Calculations on AgMoSbO₆ (space group P3̄1c) with r2SCAN yield a hole effective mass in the ab plane of 1.8 mₑ and a c-axis hole effective mass of 1.4 mₑ.
With r²SCAN+rVV10 shifted to the HSE06 gap, we obtain for BaTeSe (space group C2) a refractive index n (λ → ∞) of 2.90, an electronic part of the relative permittivity (ε_el) of 8.42, an index of refraction at 589 nm of 2.68, a long-wavelength Δn of 1.398, a Δn at 589 nm of 1.300 and an energy at which direct absorption first reaches 1 per micrometre of 1.51 eV.
With r2SCAN, we obtain for LiSr2Al(CN2)4 (space group C2/c) an energy spacing of the two uppermost valence bands of 0.00 eV.
Calculations on La6Bi5Te (space group C2/m) with r²SCAN+rVV10 yield a (ρλ)_max (worst transport axis) of 49.3 ×10⁻¹⁶ Ω m².